* Br₅Cs₂ITi (I4mm): r²SCAN+rVV10 orientationally averaged effective hole mass (harmonic average) 0.822 m_e
* FrNa2AsS4 (I-42m): LDA+SOC (remark: doubtful) orientationally averaged effective hole mass (harmonic average) 1.263 m_e
* AgC₄N₄Ni (Cmcm): r²SCAN+D3(BJ) (remark: doubtful) orientationally averaged effective hole mass (harmonic average) 2.861 m_e
* S₂SeY₂ (C2/m): r²SCAN orientationally averaged effective hole mass (harmonic average) 0.579 m_e, highest phonon frequency at q = 0 for the cell used in the calculation 298.8 cm-1, ΔH_mix relative to Y₂Se₃ (C2/m) and Y₂S₃ (C2/m) -2.637 meV per atom
* Al₂GeO₈Sc₂ (C2/m): r²SCAN+D3(BJ) orientationally averaged effective hole mass (harmonic average) 1.736 m_e
* Al₂MgSSe₃ (Cm): r²SCAN+D3(BJ)-ATM (remark: doubtful) orientationally averaged effective hole mass (harmonic average) 0.816 m_e
* AlIn₇P₈ (F-43m): DFT-LDA orientationally averaged effective hole mass (harmonic average) 0.164 m_e
* C₂CsKPd (P3m1): mBJ (remark: doubtful) orientationally averaged effective hole mass (harmonic average) 0.759 m_e
* PtClBr3 (Cc): GGA-PBEsol orientationally averaged effective hole mass (harmonic average) 1.651 m_e
* ClSbSr₄Te₂ (I4/mmm): GLLB-SC orientationally averaged effective hole mass (harmonic average) 0.610 m_e
* K₄SSe (P4/mmm): r²SCAN (remark: doubtful) orientationally averaged effective hole mass (harmonic average) 3.138 m_e
* Al₃As₅Ga₂ (Cm): r²SCAN+D4 orientationally averaged effective hole mass (harmonic average) 0.216 m_e
* C₄CaSe₄ (I4₁/amd): AM05 (remark: doubtful) orientationally averaged effective hole mass (harmonic average) 1.177 m_e
* K₂O₆WZr (Fm-3m): HSE (remark: doubtful) orientationally averaged effective hole mass (harmonic average) 1.493 m_e
* Be2Si2PSb3 (C2): r²SCAN orientationally averaged effective hole mass (harmonic average) 0.217 m_e
* HgMgS₂ (C2/m): r²SCAN-L (remark: doubtful) orientationally averaged effective hole mass (harmonic average) 0.760 m_e